Formula; Space group; System; Theory; Remark; Result
gaseous Fe(CO)4(SMe2); -; name: tetracarbonyl(dimethyl sulfide)iron; PBE0-D3(BJ)//ωB97X-D3(BJ); not checked against measurements; vertical detachment energy of the anion (weakly bound fragments) 3.07 eV
ζ-niobium(V) oxide; -; H_i center; DD-RSH-CAM; "a lower state may be missing; a further charge may be stable; not checked against measurements"; "highest thermodynamically stable charge state 1 e; lowest stable defect charge state -1 e"
amorphous SiO2 with one OH group per six Si atoms (Si36O75H6 model); -; reaction Si-O + HCl → Si-Cl + H-O of one molecule with one Si-O bond, at one Si–O–Si linkage of 141°, 1.61 Å breaking bond selected for a low-energy final state, target Si bonded to 4 O, leaving O to 2 Si; rev-vdW-DF2 on r2SCAN+rVV10 geometries; "not checked against measurements; the glass is a bond-switching model"; insertion energy of the intact molecule from the gas phase to a site beside the bond in the empty glass -0.12 eV
(211) facet of Mo; -; -; RPBE; -; WF 3.91 eV
reaction Ir(EtCp)(chd)(g) + 13 HCOOH(g) → Ir(s) + 26 CO(g) + 43/2 H2(g); -; chd: 1,3-cyclohexadiene; rev-vdW-DF2; this method missed its lab check, putting depositions too far uphill; "reaction energy from total electronic energies 31.77 eV; reaction free energy at 200 °C with each gas at 1 bar 3.86 eV; reaction free energy at 300 °C with each gas at 1 bar -0.79 eV; reaction free energy at 400 °C with each gas at 1 bar -5.47 eV"
the gas-phase reaction In(CF3)Cl2 → InCl2 + CF3; -; -; r2SCAN-D4//PBE0-D3(BJ); not checked against measurements; bond strength as the dissociation enthalpy at T = 298 K 203.9 kJ mol⁻¹
hydroxylated monoclinic HfO2(-111), with 2.3 terminal OH and 2.3 bridging OH per nm²; -; "C atom (in C10H24MoN3; bonded to N and 3 C; C-N 1.44 Å, C-C 1.53 to 1.54 Å) of the adsorbed product of the step O-H* + Mo(NtBu)2(NMe2)2 → O-Mo(NtBu)2(NMe2)* + HNMe2, coverage 0.76 per nm²"; HSE06 ΔSCF on r2SCAN+rVV10 geometries; "not checked against measurements; the product may have lower forms"; core-level C 1s binding-energy shift (relative to C bonded to N and 3 C in gaseous Mo(NtBu)2(NMe2)2) 0.39 eV
reaction GeBr2(g) → GeBr(g) + Br(g); -; -; CCSD(T)//ωB97X-D3(BJ); not checked against measurements; BDE(0 K) 3.36 eV
the gas-phase reaction AlH3(SMe2) → AlH3 + Me2S; -; -; ωB97M(2)//PBE0-D3(BJ); this method missed its lab check; bond strength as the dissociation enthalpy at T = 298 K 87.0 kJ mol⁻¹
fragmentation of adsorbed Ru(PF3)3 into Ru(PF3)2 and PF3 adspecies on Al-terminated RuAl(100); -; -; harmonic transition-state theory on RPBE//rev-vdW-DF2; "an adsorbate has partly split; the barrier may be too low, as DFT didn't follow the whole path"; log₁₀(k_−1/s⁻¹), reverse step, per site with θ = 1 for each reacting adsorbate, T = 300 °C -0.4
m-phase Hf0.5Zr0.5O2 with P21/c symmetry; -; stress-free, Hf16Zr16O64 SQS supercell, one configuration; r2SCAN+rVV10; not checked against measurements; E − E_Pca2_1 -38.9 meV per formula unit
Al self-diffusion along the Σ13 (510)[001] symmetric tilt grain boundary in fcc Al; -; -; RPBE; the same calculation in r2SCAN missed its lab check; "Em of the Al vacancy along [001] 0.21 eV; Em of the Al vacancy along [1-50] 0.73 eV; activation energy for Al self-interstitial migration along [001] 0.00 eV; activation energy for Al self-interstitial migration along [1-50] 0.75 eV"
Ru(0001) surface with a 1/4 ML p(2×2) oxygen adlayer in hcp hollow sites; -; "C atom (in C10H9Ru; bonded to H, 2 C and Ru; one of 8 alike) of the adsorbed product of the step RuCp2 → C10H9Ru* + H* (RuCp2 dissociates at a C-H bond of a ring), surface concentration Γ = 0.99 nm⁻²"; RPBE ΔSCF on r2SCAN+rVV10 geometries; "not checked against measurements; the product may have lower forms; the hole is probably overscreened in this small cell; a charge-transfer final state, so the main line may lie higher"; C 1s core-level shift (CLS) referenced to C with one H, 2 C and one Ru as neighbors in the free ruthenocene molecule, with the adsorbate-free substrate's work function added -0.21 eV
gaseous CuCp(OH)⁺; -; triplet, cation of: (cyclopentadienyl)(hydroxo)copper; ωB97M-V//ωB97X-D3(BJ); the singlet is spin-contaminated, so the true gap is probably about twice this; relative electronic energy of the singlet (triplet = 0) 0.11 eV
gaseous Bi(SiH3)⁻; -; doublet, anion of: (silyl)bismuth; ωB97X-D3(BJ); -; "zero-point vibrational energy 0.633 eV; lowest harmonic vibrational frequency 308 1/cm; highest harmonic frequency 2113 1/cm"
gaseous InH3(NHMe2); -; name: (dimethylamine)trihydridoindium; CCSD(T)//ωB97X-D3(BJ); "not checked against measurements; the ion is at best metastable"; vertical detachment energy of the anion (weakly bound fragments) 1.43 eV
interstitial O in a heterostructure of monoclinic ZrO2(010) between TiN(001) electrodes carrying 5.5 extra O per square nanometre; -; monoclinic ZrO2 side of interface 1, 10.4 Å from the outer electrode plane, sheet density 9.2×10¹³ cm⁻²; r²SCAN; "one site in one model; the defect moves or rebonds away from this site"; "charge state at the electrode Fermi level -2 e; number of electrons transferred from the defect to the electrode (Bader) -0.69; Q_Bader(O) -1.29 e; shortest bond length of the O atom, to Zr 2.03 Å"
gaseous Y(SiH3)3; -; -; PBE0-D3(BJ); -; "permanent electric dipole moment 3.13 D; HOMO level -6.66 eV; calculated E_gap (HOMO-LUMO) 3.88 eV; ZPE correction to the electronic energy 178.9 kJ mol⁻¹; S° at T = 298 K 479 J/(mol K); ω of the strongest IR band (harmonic) 826 1/cm"
B-Ta2O5; C2/c; Cu on Ta's site, with the pure elements as reservoirs; rev-vdW-DF2 with HSE06 band edges; not checked against measurements; "defect formation energy E^f for a mid-gap Fermi level 9.97 eV; stable charge state q at midgap EF -3 e"
YAu2Si2 (yttrium gold silicide); I4/mmm; DFT-r2SCAN optimised crystal structure; GGA-PBEsol; -; average Fermi velocity 8.47 ×10⁵ m/s
reaction SiH* → H* + Si* on Si-terminated hexagonal MoSi2(10-11); -; -; harmonic transition-state theory on optB88-vdW//rev-vdW-DF2; the same calculation in rev-vdW-DF2 missed its lab check on barriers; "log10(kf/s⁻¹) at 200 °C 6.9; log10(kf/s⁻¹) at 300 °C 8.0; log10(kf/s⁻¹) at 400 °C 8.8; log₁₀(k_−1/s⁻¹), reverse step, per site with θ = 1 for each reacting adsorbate, T = 300 °C 6.6"
InP; F-43m; slip by 1/6[11-2] on (111), in the glide set, with 2×10²⁰ free electrons per cm³; r²SCAN; -; Burgers vector magnitude of the slip 2.412 Å
Si(NH2)2(OH)-NHSiH3 + NH3 reaction in water (Si–N bond breaking, silicon nitride cluster model); -; explicit solvation by 3 further H2O, 1 mol dm⁻³ etchant, by an associative mechanism; B3LYP-D4/C-PCM; "this method missed its lab check; ωB97M-V's Si-N barriers are far below those from measured etch rates"; Gibbs free energy at 25 °C of the upper point relative to the lower point (points taken from the ωB97M-V barrier) 95.1 kJ mol⁻¹
a-InGaZnO4 functionalized with OH at 6.9 groups/nm²; -; "C atom (in C3H8AlO2; bonded to H, O and 2 C) of the adsorbed product of the step O-AlMe(OiPr)* + H2O → O-Al(OH)(OiPr)* + CH4 (earlier: AlMe2(OiPr) monomer binds at O-H and loses Me as CH4), surface concentration Γ = 0.86 nm⁻²"; HSE06 ΔSCF on r2SCAN+rVV10 geometries; "not checked against measurements; one small patch, and a learned potential made the glass; the surface is metastable, as it has a lower form; the product may have lower forms"; C 1s binding energy shift relative to C bonded to H, O and 2 C in gas-phase AlMe2(OiPr) -0.36 eV